PBE0-D3(BJ) gives the gas-phase reaction SiF3(NEt2) → SiF3(NHEt) + C2H4 (remark: not checked against measurements) a ΔH‡ (298 K), one step of 301.3 kJ mol⁻¹ and a ΔS‡ (298 K, 1 bar), one step of 0 J/(mol K).
r2SCAN-D4//PBE0-D3(BJ) predicts that the gas-phase reaction CrO2Cl2 + HF → CrO2FCl + HCl (remark: not checked against measurements; the barrier from the reactants' complex may be much higher) has a ΔH‡ (298 K), one step, relative to separated reactants of 54.3 kJ mol⁻¹.
ωB97M-V//PBE0-D3(BJ) gives the gas-phase reaction V(NtBu)(OtBu)3 → V(NtBu)(OH)(OtBu)2 + Me2C=CH2 (remark: not checked against measurements) a ΔH‡ (298 K), one step of 220.5 kJ mol⁻¹, a one-step activation free energy at 298 K and 1 bar of 212 kJ mol⁻¹, a one-step activation free energy at 500 K and 1 bar of 208 kJ mol⁻¹ and a one-step activation free energy at 700 K and 1 bar of 203 kJ mol⁻¹.
r2SCAN-D4//ωB97X-D3(BJ) predicts that the gas-phase abstraction Rh(EtCp)(chd) + H → Rh(cyclo[C(CHCH3)CHCHCHCH])(chd) + H2 (chd: 1,3-cyclohexadiene) (remark: the same calculation in ωB97M-V missed its lab check on activation energies) has a H(TS) − H(separated reactants) at 298 K on the doublet (S = 1/2) surface of -17.5 kJ mol⁻¹.
CCSD(T)//ωB97X-D3(BJ) gives the gas-phase ligand-exchange reaction MoO₂Br₂ + Si₂H₆ → MoH(O)₂Br + SiH₃SiH₂Br (remark: not checked against measurements; its basis overbinds saddles with such heavy atoms, so the barrier is probably too low) an activation enthalpy at 298 K relative to the separated reactants on the singlet surface of 108.0 kJ mol⁻¹.
CCSD(T)//ωB97M-V gives the gas-phase reaction Mo(O)Et4 → Mo(O)HEt3 + C2H4 (remark: not checked against measurements) a ΔH‡ (298 K), one step of 89.4 kJ mol⁻¹.
CCSD(T)//PBE0-D3(BJ) predicts that the gas-phase reaction MoEt6 + H2O → MoEt5(OH) + C2H6 (remark: not checked against measurements; the barrier from the reactants' complex may be much higher) has a ΔH‡ (298 K), one step, relative to separated reactants of 72.6 kJ mol⁻¹.
r2SCAN-D4//ωB97X-D3(BJ) predicts that the homogeneous gas reaction RuO₄ + H₂O → RuO₃(OH)₂ (addition route) (remark: not checked against measurements) has an activation enthalpy at 298 K relative to the separated reactants on the singlet surface of 106.8 kJ mol⁻¹.